compound; space group; system; method; remark; result
α-cristobalite SiO2(101) at a hydroxyl coverage of 4.9 nm⁻² (one OH per silanol Si); -; "reaction O-WF5* + H2S → O-WF4(SH)* + HF (co-reactant's ligand exchange; following O-H* + WF6 → O-WF5* + HF; the grafted W is bonded to one O of the surface), 1.63 nm² cell"; transition-state theory on r2SCAN+rVV10; "this method missed its lab check on barriers; a higher saddle may lie on the way; the products lie above the transition state"; "log10(k/s⁻¹) from the adsorbed state at 300 °C 1.3; log10(k/s⁻¹) from the adsorbed state at 400 °C 2.4"
the reaction cyclo[CH2CH2CH2CH2CH]* → cyclo[CH2CH2CH2CHCH]* + H* on Al-terminated NiAl(100); -; -; harmonic transition-state theory on rev-vdW-DF2; this method missed its lab check on barriers; "log₁₀ of the forward rate constant k_f (s⁻¹) at 200 °C 4.4; log₁₀ of the forward rate constant k_f (s⁻¹) at 300 °C 5.9; log₁₀ of the forward rate constant k_f (s⁻¹) at 400 °C 7.0; base-10 logarithm of the per-site reverse rate constant in s⁻¹ at 300 °C and unit coverages 1.1"
Si(100)-(2×1) passivated with one H per dimer atom (two per dimer); -; "etch step (*Si)SiCl3 + Cl(g) → *Si• + SiCl4(g) (Cl• breaking the last Si-Si back bond; once the site has reacted with 2 HCl), 1.18 nm² cell"; RPBE//r2SCAN+rVV10; "not checked against measurements; without the halogen atom's spin-orbit coupling"; adsorption energy E_ads prior to reaction, with negative values for exothermic adsorption -0.21 eV
Bi on W's site in amorphous WSi2; -; mean over sites; r²SCAN; "not checked against measurements; a learned potential made the glass; some hops don't start from their lowest state; some hops differ from the host atom's; other atoms move most in some hops; some hops end in hardly any well; sites were chosen for an easy hop of the host's atom"; vacancy-assisted diffusion activation energy measured from the W self-diffusion value (difference of migration barriers, less the binding to the vacancy) -2.67 eV
pristine (110) face of RuAl; -; ordered monolayer of the thiol C18H38S (R-SH → RS* + ½ H2, R = octadecyl), 3.99 molecules per nm², 1 per cell; optB88-vdW on rev-vdW-DF2 geometries; "this kind of calculation missed its lab check; r2SCAN+rVV10's magnetism here may be an artefact; such changes were mostly too negative; noisy by about 0.05 eV"; work function shift ΔΦ on coating -1.20 eV
a-In-Ga-O (cation ratio In:Ga = 1:5); -; O atom (neighbours Ga at 1.88 Å (which has 5 O), Ga at 1.92 Å (5 O), Ga at 1.92 Å (5 O)), defect-free, quenched sample 7; r2SCAN ΔSCF; "not checked against measurements; a learned potential made the glass"; O 1s core-level binding energy shift relative to the O average in the defect-free film -0.35 eV
a-InGaZnO4 (6.9 OH/nm²); -; "reaction O-H* + InMe2(dmp) → O-InMe(dmp)* + CH4 (first ligand exchange; dmp = 3-dimethylaminopropyl), 1.16 nm² cell"; r2SCAN+rVV10; "one patch of a glass that a learned potential made; charges from the smooth valence density"; "net Bader charge of the reacting H at the TS 0.47 e; net Bader charge of the reacting In at the TS 1.40 e; net Bader charge of the reacting C at the TS -0.39 e"
calcium fluoride; Fm-3m, #225; Re-on-Ca substitution; r²SCAN; -; "Q_Bader(Re), q = -2 0.17 e; Q_Bader(Re), q = -3 -0.43 e; Q_Bader(Re), q = -4 -1.09 e"